Simulation summary

Within harmonic transition-state theory on rev-vdW-DF2, the reaction Al(dmap)* → Al* + dmap* on Al-terminated θ-CuAl2(001) (dmap: 1-dimethylamino-2-propoxide) (remark: this method missed its lab check on barriers; DFT didn't follow the whole path) is found to have a 200 °C forward rate constant, log10(k/s⁻¹) of 1.6, a 300 °C forward rate constant, log10(k/s⁻¹) of 3.5, a 400 °C forward rate constant, log10(k/s⁻¹) of 4.8 and a 300 °C reverse rate constant per site at unit coverages, log10(k/s⁻¹) of 1.7.

Within transition-state theory on ωB97M-V//r2SCAN+rVV10, Mo(CO)6 adsorbed on a full inhibitor layer of HCOOH (bound by HCOOH + NH2* → CHO2* + NH3; 4.3 per nm²), less one molecule per cell, on amorphous Si3N4 with 4.3 NH2 and 4.3 NH per nm² (1.16 nm² cell) (remark: not checked against measurements; one patch of a glass that a learned potential made; the slab has a lower form; with estimated vibrations) is found to have a molecular desorption activation energy from the local Arrhenius slope at 250 °C of 0.60 eV, a log10 k_des (k_des in s⁻¹) for desorption of the intact molecule at 150 °C of 9.3, a log10 k_des (k_des in s⁻¹) for desorption of the intact molecule at 250 °C of 10.6 and a log10 k_des (k_des in s⁻¹) for desorption of the intact molecule at 350 °C of 11.6.

Within r2SCAN+rVV10, MoO2Cl2 adsorbed on a full inhibitor layer of ethanethiol (bound by EtSH → C2H5S* + ½ H2; 5.9 per nm²) on clean (110) surface of molybdenum (surface cell area 1.54 nm²) (remark: it binds more strongly between the inhibitors; the adsorbed precursor is ionized, so this holds only at about one per cell) is found to have a nearest-neighbor distance from the molecule's Mo to inhibitor H of 2.86 angstrom, an elevation of the precursor's Mo above the highest non-hydrogen atom of the undisturbed layer of 2.2 angstrom and a net Bader charge of the adsorbed molecule of -0.70 e.

Within r2SCAN meta-GGA, a carbon–vacancy defect pair (C_O–V_O) in alpha-alumina (q = 0) is found to have an Al Bader charge averaged over 2 atoms located 1.7 Å from the center of the defect of 2.42 e, a QTAIM charge of a single Al atom 2.2 Å away from the defect centre of 2.44 e, a QTAIM charge of a single O atom 2.4 Å away from the defect centre of -1.68 e, a QTAIM charge of a single Al atom 2.4 Å away from the defect centre of 2.46 e, an O Bader charge averaged over 2 atoms located 2.5 Å from the center of the defect of -1.70 e and a QTAIM charge of a single O atom 2.7 Å away from the defect centre of -1.69 e.